First-principles data

LuAlO3 (No. 161); r2SCAN, of the electrons alone, at long wavelengths; refractive index: 1.966; Δn: 0.040; vs experiment: LuAlO3 (Pnma): refractive index = 1.94 (298 K, Ce-activated)
Be ZIF with Cl at position 2 and N at 4 and 5; PBE-D4; refractive index: 1.362; DC dielectric constant: 2.08; calculated density: 1.14 g/cm3
TON-SiO2 (9 –CF2– linkers); PBE perturbation theory; refractive index: 1.552
ZIF(Be) with Br at each of ligand sites 2, 4 and 5; PBE-D3; refractive index: 1.632; DC dielectric constant: 3.02; largest included sphere diameter: 8.32 angstrom
K4ZnBeO4 (No. 23); r2SCAN, of the electrons alone, at long wavelengths; refractive index: 1.717; Δn: 0.087
K7LiSc8Cl16F16 (Fmm2); r2SCAN, of the electrons alone, at long wavelengths; refractive index: 1.587; Δn: 0.131
ZIF-type Be MOF with linker position 2 occupied by Br and both 4 and 5 by Cl; PBE perturbation theory; refractive index: 1.570
ZIF-type Zn MOF with linker position 2 occupied by Cl and both 4 and 5 by F; PBE-D3; refractive index: 1.358; DC dielectric constant: 2.13; calculated density: 1.38 g/cm3
cubic perovskite RbMgH3; r2SCAN, of the electrons alone; refractive index: 1.855; Δn: 0.000